the tetragonal AgAl3As2Te2(001) surface [P-4m2, no. 115] was studied in r2SCAN+rVV10, where its surface energy equals 0.5 J/m^2.